First-principles data

I3ClF12 (Cm)
functional: rev-vdW-DF2
avg. distance from I to its 2 NNs: 1.940 angstrom
avg. distance from Cl to its 2 NNs: 1.688 angstrom